DFT results

Ga4Al2As5P (#1) by DFT-PBEsol => conduction-band effective mass 0.16 m₀
In3Al2P3As2 (#8) by DFT-PBEsol => conduction-band effective mass 0.08 m₀
MoSeTe (P-3m1) by PBE+D3(BJ) => conduction-band effective mass 0.54 m₀
CsLi2AuS2 (#12) by rev-vdW-DF2 (remark: doubtful) => conduction-band effective mass 0.56 m₀
Sb2SeTe2 (R3m) by rev-vdW-DF2 (remark: doubtful: the gap is so narrow that the bands may be inverted) => conduction-band effective mass 0.19 m₀
TaNb3N4O4 (#8) by DFT-PBE => conduction-band effective mass 1.35 m₀
SnGe2N4 (#11) by DFT-PBE => conduction-band effective mass 0.17 m₀
Cd3HgZnSe5 (#8) by DFT-PBE (remark: doubtful: the gap is so narrow that the bands may be inverted) => conduction-band effective mass 0.03 m₀
Mg2ZnCl6 (C2/m), sheet, 1 layer by PBE+D3(BJ) => conduction-band effective mass 0.67 m₀
Zn3TeN4 (#31) by DFT-PBEsol => conduction-band effective mass 0.07 m₀
Si2SeS3 (#5) by DFT-PBE => conduction-band effective mass 0.54 m₀
In3GaSc2N6 (#8) by DFT-PBEsol => conduction-band effective mass 0.28 m₀
WS2 (#194), free-standing 2D crystal, thickness of 2 layers by MS2 => conduction-band effective mass 0.61 m₀
SnPtS4 (P2/m) by DFT (LDA) => conduction-band effective mass 0.46 m₀
HfGeSi4N8 (R3m) by DFT (LDA) => conduction-band effective mass 0.37 m₀
Sn2MoWO10 (#6) by DFT-r2SCAN (remark: doubtful) => conduction-band effective mass 2.20 m₀